Within r2SCAN meta-GGA, Cd3HgSTe3 (P3m1) (-1% uniaxial strain along [11-20]) (remark: without LO-TO splitting) is found to have a highest Γ-point phonon frequency of 265 cm⁻¹.
Within DFT (PBEsol), NbZn2Mg (P4/mmm) is found to have a bulk modulus K of 111 GPa.
CuIrBa$_2$ (Amm2, orthorhombic) was studied in r2SCAN meta-GGA, where its V/N equals 29.7 A^3/atom.
Within LDA (VWN), Pb2HgSTe2 (P-3m1) is found to have a near-Fermi-level density of states (DOS, window half-width ≈ 0.2 eV) of 0.184 states/eV per atom.
IrSr$_2$H$_5$ (I4mm, tetragonal) (+3.6% uniaxial strain along [001], other dimensions held) was studied in PBEsol+D3(BJ), where its E(ε) − E(0) equals 5.054 meV/atom and its longitudinal stress in uniaxial tension (+) or compression (−) equals 3.426 GPa.
Ru3Pt2Ni (P4/mmm) was studied in MACE-MPA-0 (machine-learned potential), where its lowest optical-branch frequency at the BZ center (negative for an imaginary mode) equals 84.41 cm⁻¹.
CoCu$_2$I$_4$ (I$\bar{4}$2m, tetragonal) was studied in TASK, where its maximum site-projected spin moment equals 2.390 μ_B.
CoIr$_2$Ba (R3m, rhombohedral) was studied in DFT (PBEsol), where its formation energy from the elements equals 0.02 eV atom⁻¹.